Computed values

trigonal IrCo4Ni3(11-20) (P3m1, No. 156), film thickness 5.1 Å by GGA-PBEsol => magnetization M 1.13 μ_B/atom
trigonal Mg2VI6 (P-31m, No. 162) by r²SCAN => magnetization M 0.33 μ_B/atom
Ti4Fe2As3 (Amm2) by PBEsol+SOC => magnetization M 0.30 μ_B/atom
CoPt3Ni3, thin film exposing the (010) face, ca. 7 Å thick, in the ordered crystal's own setting, outermost Pt sites occupied by Au by BLYP => magnetization M 0.68 μ_B/atom
cubic NaBa2RuO6(110) (Fm-3m, No. 225), film thickness 5.8 Å by r²SCAN+rVV10 => magnetization M 0.10 μ_B/atom
tetragonal YMn2Ga4(101) (I4/mmm, No. 139), film thickness 8.0 Å by r²SCAN => magnetization M 1.06 μ_B/atom
Pt2NiAg, thin film exposing the (11-20) face, ca. 8 Å thick, outermost silver exchanged for zinc by r²SCAN => magnetization M 0.38 μ_B/atom
tetragonal MnAu3 (I4/mmm, No. 139) by BEEF-vdW => magnetization M 1.06 μ_B/atom
trigonal Ru2CoAg(11-20) (P3m1, No. 156), film thickness 8.1 Å by GGA-PBEsol => magnetization M 0.41 μ_B/atom
Pt4Ni4Ga, thin film exposing the (100) face, ca. 8 Å thick, in the ordered crystal's own setting, outermost Ni sites occupied by Fe by LDA => magnetization M 0.83 μ_B/atom
Ba2Ag2CoO2Se2 (I4/mmm), (100) surface, 4.0 Å film by HSE => magnetization M 0.33 μ_B/atom
tetragonal Nb5Mo4Fe (P4/mmm, No. 123) by r²SCAN => magnetization M 0.08 μ_B/atom
tetragonal MgHg2MnTe4 (P-4m2, No. 115) by BEEF-vdW => magnetization M 0.62 μ_B/atom
rhombohedral GdTlTe2 (R-3m, No. 166) by PBEsol+SOC => magnetization M 1.74 μ_B/atom
Pt3AgCu8, thin film exposing the (001) face, t_film ≈ 13 Å, surface ∥ parent {111}_cubic, outermost Cu → Ni by HSE => magnetization M 0.16 μ_B/atom
orthorhombic VCo5(010) (Cmmm, No. 65), film thickness 10.5 Å by GGA-PBEsol (remark: doubtful) => magnetization M 0.83 μ_B/atom
tetragonal RhPd3(100) (I4/mmm, No. 139), film thickness 5.8 Å by HSE12s => magnetization M 0.72 μ_B/atom
orthorhombic MnAl2Ge (Cmcm, No. 63) by r²SCAN-L => magnetization M 0.18 μ_B/atom
CoPdNi4 (P4mm) by GGA-PBEsol => magnetization M 0.77 μ_B/atom
rhombohedral MnPt2Sn4(0001) (R-3m, No. 166), film thickness 9.1 Å by LDA => magnetization M 0.52 μ_B/atom
orthorhombic Mn2ZrWO8(010) (Cmmm, No. 65), film thickness 10.5 Å by r²SCAN+rVV10 (remark: not the ground state) => magnetization M 0.67 μ_B/atom
tetragonal Co11NiZn4C2 (I4mm, No. 107) by GGA-PBEsol => magnetization M 0.60 μ_B/atom
FePt2 (I4/mmm), (001) surface, 11.3 Å film by PBEsol+SOC => magnetization M 1.21 μ_B/atom
cubic LiBa2RuO6 (Fm-3m, No. 225) by HSE => magnetization M 0.10 μ_B/atom